Simulation summary

Formula, Symmetry, Case, Method, Remark, Result
reaction Mo((CH3)3CN)2(N(CH3)2)2(g) + 2 SiH3CH3(g) → MoSi2(s) + 2 CH3C(CH2)CH3(g) + 2 CH3NCH2(g) + 2 HCN(g) + 7 H2(g), -, -, rev-vdW-DF2, "this method missed its lab check, putting depositions too far uphill", ΔE_rxn (electronic) 6.40 eV; Gibbs free energy of reaction at 200 °C and 1 bar partial pressure of each gas -1.24 eV; Gibbs free energy of reaction at 300 °C and 1 bar partial pressure of each gas -2.56 eV; Gibbs free energy of reaction at 400 °C and 1 bar partial pressure of each gas -3.90 eV
2-atom Mo nucleus on low-cristobalite SiO2(101) covered with 4.9 NH2 per nm², -, non-reacted adsorption configuration, HSE06+D3(BJ)//r2SCAN+rVV10, "the same calculation in r2SCAN+rVV10 missed its lab check; may include a change of the surface itself; the surface is metastable, as it has a lower form", energy of the heaped or upright form less the flat-lying form -0.19 eV
bare m-HfO2(-111) surface, -, "C atom (bonded to 2 H, C and Al; C-C 1.54 Å, C-Al 2.00 Å) of intact adsorbed AlEt3, adsorbed at an areal density of 0.76/nm²", r2SCAN+rVV10, -, smallest bond length d(C–H) 1.10 Å; distance from C to its farthest bonded H neighbor 1.11 Å; vertical distance above the highest heavy atom of the adsorbate-free surface 1.9 Å
gaseous Ga2Br6 in the saturated vapor over solid Ga2Br6, -, P21/c molecular crystal with 2 formula units in the primitive unit cell, r2SCAN+rVV10//rev-vdW-DF2, the same calculation in rev-vdW-DF2 missed its lab check on differences between like compounds; melting and decomposition are ignored; a very soft mode may overstate the entropy and pressure, molar fraction at a saturation vapour pressure of 1 Torr 0.95
molecule of N2 occupying an interstice of a low-density amorphous InGaZnO4 network (mass density 5.24 g/cm³), -, "Fermi level at the CBM, referenced to gas-phase N2", HISS, a learned potential made the glass; not checked against measurements; without dispersion, standard deviation of the formation energy across sites adjacent to voids in charge state 0 0.12 eV
sapphire (Al2O3), -, "point defect Zn_Al, charge 0, spin 1/2, about C1 symmetry, nucleus: Zn with 6 O at 1.92 to 2.12 Å, part of the defect, 2.08 Å from the atom with the most spin", PBEsol on HSE06 geometries, not a gapped ground state in this method; the isotropic part lacks core polarization, ⁶⁷Zn isotropic hyperfine interaction A_iso -27.5 MHz; axial hyperfine parameter b(⁶⁷Zn) (where A∥ = a + 2b) 12.6 MHz
a shorted capacitor of tetragonal (P4mm) KNbO3 (001) between Ir(001) electrodes, -, "17 cation planes thick, ending in NbO2, fcc Ir strained to fit the film, abrupt single-domain model, planes counted from the interface that the polarization points away from", r2SCAN+rVV10, not checked against measurements, DOS at the Fermi level in cation layer 13 0.22 per eV per cation; DOS at the Fermi level in cation layer 14 0.0040 per eV per cation; DOS at the Fermi level in cation layer 15 0.32 per eV per cation; DOS at the Fermi level in cation layer 16 0.0098 per eV per cation; DOS at the Fermi level in cation layer 17 0.42 per eV per cation
"adsorbed layer of N,N'-dimethylacetamidinate (Me-amd) ligands on ruthenium (10-15)", -, "1.35 nm² cell, Me-amd: N,N'-dimethylacetamidinate", rev-vdW-DF2, "a forced packing, past saturation", "Φ(θ = 4.4 nm⁻²) 2.30 eV; mean Bader partial charge summed over each adsorbate, at 4.4 adsorbates per square nanometer -0.49 e; Φ(θ = 5.2 nm⁻²) 2.69 eV; mean Bader partial charge summed over each adsorbate, at 5.2 adsorbates per square nanometer -0.48 e"
ScAl7N8, Cm, "point defect Re_Sc, atomically ordered alloy", r2SCAN with HSE06 band edges, -, "ZPL for capture of a valence-band hole (initial charge state +1) 2.72 eV; Franck–Condon relaxation energy on hole trapping by the +1 charge state 0.68 eV; average phonon energy ⟨ħω⟩ for hole trapping at a defect of charge +1 75 meV; lower-bound estimate of the Huang–Rhys parameter S for hole trapping in charge state +1 9.1; ΔE_b (classical, nonradiative hole capture, q = +1) 1.53 eV; luminescence band width at 300 K for capture of a hole by the defect with charge +1 0.56 eV"
(10-10) surface of LaCl3, -, "reaction La(py)* + 3 Cl* → La vacancy + LaCl3(py)(g) (py = pyridine) at a top La atom (originally bonded to 8 Cl), periodic surface cell, 1.96 nm² in area", RPBE//r2SCAN+rVV10, not checked against measurements, desorption energy (E_des) of the etch product 1.65 eV
polar orthorhombic (Pca21) HfO2 with Ca on 9.38% of the cation sites and compensating vacancies on 4.69% of the O sites, -, "stress-free, one quasi-random Hf29Ca3O61 cell", r2SCAN+rVV10, not checked against measurements; the polar phase is strongly distorted; a more distorted form of the stress-free polar phase is lower, orientationally averaged ε_∞ 4.54
gaseous SeMe(NHtBu), -, -, PBE0-D3(BJ), -, distance from the central Se to the ligand C atom 1.937 Å; distance from the central Se to the ligand N atom 1.851 Å; q_IAO of the central Se 0.27 e; atoms-in-molecules (AIM) charge of the central Se atom 0.42 e
O vacancy decorated with 2 H atoms close to the a-Al2O3/bixbyite-In2O3(001) interface, -, 1.2 angstroms inside the Al2O3 (amorphous) from interface 1, HSE, one site in one model; a lower structure may be missing; the passivant doesn't stay bonded at the defect; includes a wider rearrangement of the stack; its depth differs with its charge; not checked against measurements, binding energy (positive if bound) relative to 2 separate atoms of interstitial H 4.9 Å into the amorphous Al2O3 (Fermi level at the VBM of bixbyite In2O3) -0.06 eV; binding energy (positive if bound) relative to 2 separate atoms of interstitial H 4.9 Å into the amorphous Al2O3 (Fermi level at mid-gap of bixbyite In2O3) -0.06 eV; binding energy (positive if bound) relative to 2 separate atoms of interstitial H 4.9 Å into the amorphous Al2O3 (Fermi level at the CBM of bixbyite In2O3) -0.06 eV
a 2-atom Ag cluster on bare NiAl(110), -, "lowest form found, unreacted with the surface", RPBE, the same calculation in r2SCAN+rVV10 missed its lab check, "cluster binding energy per atom vs. separated adatoms on the surface (positive = bound) 0.01 eV; E_(N−1) + E_1 − E_N (adsorbed clusters and isolated adatom) 0.03 eV; formation energy per atom with respect to bulk metal 0.03 eV; per-atom atomization energy of the supported cluster, to free atoms and the bare surface 1.98 eV"
gas-phase reaction ZnMe(iPr) → ZnHMe + propene, -, -, r2SCAN-D4//PBE0-D3(BJ), not checked against measurements, enthalpy of reaction at 298 K 84.6 kJ mol⁻¹
gaseous AsF2Cl⁻, -, "doublet, anion of: chlorodifluoroarsine", ωB97X-D3(BJ), -, minimum As–F distance between central atom and ligand 1.759 Å; longest As–F distance from the central atom to a ligand 1.859 Å; interatomic distance d(As-Cl) 2.566 Å; narrowest Cl–As–F angle 87 degrees; θ_max(Cl–As–F) 176 degrees; angle F-As-F 88 degrees
Pca2_1 Hf0.5Zr0.5O2 (111) slab in vacuum (5 cation layers), -, "P along c, Hf and Zr ordered on alternate planes, F substituted for 1 O per 45 Å² on each face, 2 F per O removed", one-shot HSE06 on r2SCAN+rVV10 orbitals and geometries, not checked against measurements; the k-mesh can miss a band edge, ionization potential (IP) on the positive-polarization side 7.38 eV; IE of the P⁻ face 8.86 eV; E_vac − E_CBM at the positive polar face 2.81 eV; electron affinity (negative polarization face) 4.30 eV; calculated band gap E_g (counting any surface states) 4.6 eV
Si, -, "point defect H_i, charge 0, spin 1/2, about D3d symmetry, nucleus: Si with 4 Si at 2.36 Å, 6.64 Å from the atom with the most spin, mean of 2 alike", r2SCAN on HSE06 geometries, this charge is never the stable one; probably depends on the cell's size; the isotropic part lacks core polarization, isotropic HFCC of ²⁹Si -7.43 MHz; anisotropic ²⁹Si hyperfine constant b (A∥ = a + 2b) -0.04 MHz
amorphous Si3N4 with 4.3 NH2 and 4.3 NH per nm², -, "reaction N-H* + HfCp2Cl2 → N-Hf(C5H5)2Cl* + HCl (HfCp2Cl2 = dichlorobis(cyclopentadienyl)hafnium) at a full inhibitor layer of acetylacetone (enol) (bound by Hacac + NH2* → C5H7O2* + NH3; 3.4 per nm²), 1.16 nm² cell", rev-vdW-DF2//r2SCAN+rVV10, "not checked against measurements; from a constrained structure, not a true saddle; its edge-sharing tetrahedra may be unusually reactive; one patch of a glass that a learned potential made; the slab has a lower form", "apparent activation energy relative to the separated reactants 8.26 eV; barrier height measured from the adsorbed state 8.95 eV; change in transition-state energy due to the inhibitor (inhibited − uninhibited, most favorable site on each) 8.20 eV"
gas-phase dissociative ionization e⁻ + Hdmae → (CH3)2NCH2CH2 + OH⁺ + 2 e⁻, -, parent molecule: 2-dimethylaminoethanol, ωB97M-V//ωB97X-D3(BJ), -, thermodynamic threshold (T = 0 K) 17.05 eV
gaseous Sn(iPr-fmd)2, -, "iPr-fmd: N,N'-diisopropylformamidinato", PBE0-D3(BJ), -, molecular dipole moment 1.12 D; orbital energy of the HOMO -5.86 eV; calculated ε_LUMO − ε_HOMO 5.62 eV; ZPVE 1135.1 kJ mol⁻¹; S⦵(298 K) 699 J/(mol K); harmonic frequency of the strongest IR band 1648 cm-1
gas-phase dissociation GeMe3(SiCl3) → GeMe2(SiCl3) + CH3, -, -, r2SCAN-D4//ωB97X-D3(BJ), not checked against measurements, bond dissociation energy (BDE) at 0 K 3.06 eV
hydroxylated (0001) surface of wurtzite ZnO with 5.6 bridging OH groups per nm², -, "MoO2Cl2 adsorbed, 1.08 nm² of surface per supercell", transition-state theory on HSE06-D3(BJ)//r2SCAN+rVV10, not checked against measurements; includes a rearrangement of the surface; the polar slab has an unscreened field, "E_a(molecular desorption, 250 °C) in the Arrhenius rate law 3.75 eV; log10 of the rate constant for non-dissociative desorption in s⁻¹ at 150 °C -26.5; log10 of the rate constant for non-dissociative desorption in s⁻¹ at 250 °C -17.9; log10 of the rate constant for non-dissociative desorption in s⁻¹ at 350 °C -12.1; log10 of the rate constant for non-dissociative desorption in s⁻¹ at 450 °C -8.0"
Ti2PbC, P63/mmc, r2SCAN structure, r2SCAN + Boltzmann transport with a constant mean free path, this method missed its lab check; so anisotropic that a polycrystal's value can lie far from the mean, apparent carrier conc. n_Hall at 295 K (from magnitude of avg. R_H) 2.50 ×10²² cm⁻³; μ_H(295 K) per nm of mean free path 1.97 cm2/V·s